Calculated properties

According to LDA, an atomically thin sheet of CIY (No. 12) (layer number N = 1) has a formation energy of -1.10 eV/atom.
According to r2SCAN+rVV10, AlCu₃In₂O₆ (No. 12) (remark: doubtful: it includes the strain energy of another functional's geometry) has a formation energy of -1.63 eV/atom.
At the MACE-MPA-0 (machine-learned potential) level, B₅InN₆ (No. 8) shows a formation energy of -0.74 eV/atom.
According to PBE+D3(BJ), an atomically thin sheet of PdS₃Se₃Ta₂ (No. 8) (layer number N = 1) has a formation energy of -0.70 eV/atom.
According to PW91, As₃Cs₆ScSe₃Y₂ (No. 189) (remark: doubtful: it includes the strain energy of another functional's geometry) has a formation energy of -0.82 eV/atom.
According to PBE, AlIn₂N₄Sc (No. 65) (remark: doubtful: the cell's symmetry or starting geometry may have kept it from a lower structure) has a formation energy of -0.45 eV/atom.
At the r2SCAN level, Mg2InAl3O8 (Cm) (remark: doubtful: it includes the strain energy of another functional's geometry) shows a formation energy of -2.87 eV/atom.
At the PET-OMAD-S (machine-learned potential) level, an atomically thin sheet of AsGaP₂Se₆ (No. 146) (layer number N = 1) (remark: doubtful: it includes the strain energy of another functional's geometry) shows a formation energy of -0.05 eV/atom.
According to PBEsol, cesium lead tribromide (No. 38) has a formation energy of -1.42 eV/atom.
At the PET-OMat-S (machine-learned potential) level, a sheet of W2Mo2STe7 (Pm) (1 layer) (remark: doubtful: it includes the strain energy of another functional's geometry) shows a formation energy of -0.23 eV/atom.
According to r2SCAN+rVV10, KPPb (No. 74) (remark: doubtful: it includes the strain energy of another functional's geometry) has a formation energy of -0.14 eV/atom.
At the PET-MAD-S 1.6 (machine-learned potential) level, NbW3 (Cmmm) shows a formation energy of -0.03 eV/atom.
At the PET-OMat-S (machine-learned potential) level, HfN₄Si₂ (No. 11) shows a formation energy of -1.20 eV/atom.
At the LDA level, manganese selenophosphate (No. 12) (remark: doubtful: it includes the strain energy of another functional's geometry) shows a formation energy of -0.19 eV/atom.
According to LDA, AuCdSb (No. 216) has a formation energy of -0.03 eV/atom.
At the r2SCAN level, Nb₂Se₃ (No. 11) (remark: doubtful: it includes the strain energy of another functional's geometry) shows a formation energy of -1.00 eV/atom.
At the PBE+D3(BJ)+SOC level, Al₃AsB₂GaP₅ (No. 8) (remark: doubtful: it includes the strain energy of another functional's geometry) shows a formation energy of -0.31 eV/atom.
At the PBE level, CaF₈MgSr₂ (No. 139) shows a formation energy of -3.74 eV/atom.
In the lab, SrSe (Fm-3m) shows a formation enthalpy of -385.8 kJ/mol (298 K). At the r2SCAN level, rock salt strontium monoselenide (No. 225) shows a formation energy of -2.38 eV/atom.
At the rSCAN level, O₆Se₂Si (No. 14) (remark: doubtful: it includes the strain energy of another functional's geometry) shows a formation energy of -1.50 eV/atom.
According to r2SCAN, InGaAl2 (Pm) has a formation energy of 0.16 eV/atom.
According to PBE, As₂CaNi₂ (No. 139) has a formation energy of -0.65 eV/atom.
According to PBEsol, Al₂Ga₃InN₆ (No. 156) (remark: doubtful: it includes the strain energy of another functional's geometry) has a formation energy of -0.76 eV/atom.
According to PBEsol, Cu2Al3 (P-3m1) has a formation energy of -0.17 eV/atom.